{"compound": "(110) orthorhombic ZnCd2Te3 surface", "space_group": "Cmc21, no. 36", "system": "8.8 Å film", "method": "MACE-MPA-0 (machine-learned potential)", "surface energy γ [J/m2]": 0.14}
{"compound": "(11-20) rhombohedral NiPd surface", "space_group": "R-3m, no. 166", "system": "5.3 Å film", "method": "MACE-MPA-0 (machine-learned potential)", "surface energy γ [J/m2]": 1.67}
{"compound": "(110) chalcopyrite GaAgS2 surface", "space_group": "I-42d, no. 122", "system": "4.1 Å film", "method": "PBE0@PBE", "EA [eV]": 3.28}
{"compound": "chalcopyrite CuAlSe2", "space_group": "I-42d", "system": "(110) surface, 7.9 Å film", "method": "PBE+D3(BJ)", "remark": "doubtful: it includes the strain energy of another functional's geometry", "surface energy γ [J/m2]": 0.62}
{"compound": "HfV2H4", "space_group": "I41/a", "method": "PBE", "ΔEf [eV atom⁻¹]": -0.31}
{"compound": "monoclinic Al3Ti", "space_group": "C2/m, no. 12", "system": "Sc substitutional on Ti, 1 in 6", "method": "PBEsol", "density of states within about 0.4 eV of the Fermi energy [states/eV per atom]": 0.597}
{"compound": "ferroelectric NaNO2", "system": "neutral Na interstitial, 32-atom cell", "method": "r²SCAN", "total magnetic moment per cell [μB]": 1, "largest local spin magnetic moment μ_spin [μB]": 0.203}
{"compound": "LiMgPdHg", "space_group": "F-43m", "method": "PBE", "density of states within about 0.4 eV of the Fermi energy [states/eV per atom]": 0.337}